Crystal & Symmetry & Case & Method & Result \\
\hline
ordered AlP$_{0.5}$As$_{0.5}$ & R3m, rhombohedral & neutral Al-site vacancy (next to 1 As and 3 P), 28-atom supercell, elemental reference states & PBEsol & defect formation enthalpy ΔH$_{f}$ 4.93 eV \\
(1 0 0) Ti$_{2}$CSi surface & Pmn2$_{1}$, orthorhombic & 8.9 Å thick film & PBEsol & near-Fermi-level density of states (DOS, window half-width ≈ 0.2 eV) 0.436 states/eV per atom \\